HSE06 hybrid DFT gives CuNiZn2Ge (copper nickel zinc germanide) (P2/c) (2:2 superlattice) a formation energy of -0.1 eV/atom.

r2SCAN meta-GGA gives Sc2AlGaN4 (scandium aluminum gallium nitride) (Pm) (1:1 superlattice) a longitudinal speed of sound in a polycrystal of 7.677 km/s, a transverse speed of sound in a polycrystal of 3.724 km/s and an elastic Debye temperature of 536.4 K.

HSE06 hybrid DFT predicts that MnSeS (P3m1) (3:3 superlattice) has a net magnetic moment of 1.0 μB/atom.

PET-OMat-S (machine-learned potential) gives CaMgGeSiN4 (P1) (2 + 2 superlattice) a formation energy of -0.9 eV/atom.

r²SCAN+D3(BJ) predicts that Nb2S (niobium sulfide) (P4/nmm) has a formation energy of -0.8 eV/atom.

DFT (PBEsol) predicts that LaNiSnSi (lanthanum nickel tin silicide) (Cmcm) has a computed band gap of 0.0 eV.

DFT (PBEsol) gives Ba6S5 (barium sulfide) (C2/m) a formation energy of -1.9 eV/atom.

DFT (PBEsol) predicts that Mn10FeCo intermetallic (Cmmm) (1:1 superlattice) (remark: doubtful) has a transverse speed of sound in a polycrystal of 3.881 km/s and an elastic Debye temperature of 583.8 K.

DFT (PBEsol) predicts that NbNi (Pmma) has a volume of 14 Å³/atom.

PET-MAD-S 1.6 (machine-learned potential) gives HfZrTi2Ge8 (Pmm2) (2 + 2 superlattice) a formation energy of -0.5 eV/atom.

r2SCAN meta-GGA predicts that MgPb2SnS4 (C2/m) has a formation energy of -0.8 eV/atom.

rev-vdW-DF2 predicts that a two-dimensional crystal of Po2Bi2S (bilayer, 0° twist, Po atop S) has an ionization energy of 5.0 eV.

PET-MAD-S 1.6 (machine-learned potential) gives IrPtAl2 (P-3m1) (3 + 3 superlattice) a volume of 14 Å³/atom.

DFT (PBEsol) gives MnPdAl2 (P4/mmm) a formation energy of -0.6 eV/atom.

HSE06+BSE gives a two-dimensional crystal of BSe a binding energy of the lowest direct exciton of 0.833 eV and an energy of the lowest bright exciton of 3.231 eV.

PBEsol+D3 gives Ag2AlGaO4 (P-3m1) (1 + 1 superlattice) a mean electron effective mass of 0.39 m_e.

HSE12s gives BaPb2 intermetallic (P-3m1) a volume of 38 Å³/atom.

DFT (PBEsol) gives Sc2Ir4SnGe (scandium iridium tin germanide) (P4/nmm) (2:2 superlattice) (remark: doubtful: the k-mesh, or the interpolation on it, may be too coarse) a density of states within about 0.4 eV of the Fermi level of 0.197 states/eV per atom.

r2SCAN meta-GGA gives Zr6PtPd intermetallic (Pm-3) a density of states within about 0.4 eV of the Fermi level of 1.057 states/eV per atom.

DFT (PBEsol) gives Ni6MnBi (R-3m) (2 + 2 superlattice) a formation energy of 0.0 eV/atom.

SCAN predicts that La2Pd2Ga4SiGe (Pmm2) (1 + 1 superlattice) (remark: doubtful: it includes the strain energy of another functional's geometry) has a formation energy of -0.8 eV/atom.

r2SCAN meta-GGA gives W2IrPt intermetallic (Pmm2) (1:1 superlattice) a volume of 15 Å³/atom.

MACE-MPA-0 (machine-learned potential) predicts that Mn6CoNi intermetallic (P-6m2) (2:2 superlattice) has a volume of 11 Å³/atom.

SOGGA predicts that Gd4BiSbO4 (P4/mmm) (1:1 superlattice) has a net magnetic moment of 2.8 μB/atom.